{"compound": "V2AlC", "space_group": "P63/mmc", "system": "Cd on Al's site", "method": "r²SCAN", "local magnetic moment on Cd [μB]": 0, "relaxation volume ΔV_rel [Å^3]": 5.4, "shortest cadmium-vanadium distance [Å]": 2.77, "shortest cadmium-aluminum distance [Å]": 2.89}